According to ωB97X-D3(BJ), the transition state of the gas-phase protolysis TiF2I2 + HF → TiF3I + HI (singlet path) has a H-I distance (forming bond) of 1.81 Å and a H-I Mayer bond order (forming bond) of 0.58.